Computed values

HSE06 run on CsN3 (R-3m, #166) finished: computed minimum direct band gap = 5.224 eV
optPBE-vdW run on CuLuSe2 (R-3m, #166) finished: computed minimum direct band gap = 2.245 eV
GW (G0W0 from HSE06) run on Cd3LiO4Rb (Cm, #8), +0.5% axial strain in the [010] direction finished: computed minimum direct band gap = 2.329 eV
r2SCAN run on TiRu2Sn (Fm-3m), on the lattice of ZrRu2Sn (remark: doubtful: the gap is so narrow that the bands may be crossed or inverted) finished: computed minimum direct band gap = 0.197 eV
RS-DDH run on GeMgN4Sc2 (I-42m, #121) finished: computed minimum direct band gap = 4.582 eV
HSE12s run on AuFORa (P4/nmm, #129) finished: computed minimum direct band gap = 0.772 eV, orientationally averaged effective hole mass (harmonic average) = 0.956 m_e
HSE06 run on Ag2CdSSe3Si (Cm, #8), -1% isotropic strain within the (001) plane finished: computed minimum direct band gap = 1.644 eV, strain-induced change in total energy = 0.908 meV atom⁻¹, average of the two in-plane principal stresses (tension taken as positive) = -0.598 GPa
PBEsol run on Al2AsO8Sb (Cmmm, #65) finished: computed minimum direct band gap = 1.506 eV
PBEsol run on Ga7P4As3 (R3m) finished: computed minimum direct band gap = 1.043 eV
DD-PBE0 run on AlGaI8Li2 (C2, #5), +0.75% axial strain in the [001] direction finished: computed minimum direct band gap = 4.892 eV
r2SCANh run on S3Sc2 (P-3m1, #164) finished: computed minimum direct band gap = 3.264 eV; vs experiment: S3Sc2 (Fddd): band gap 2.8 eV
HISS run on Hg7S5Se2 (R3m, #160) finished: computed minimum direct band gap = 0.292 eV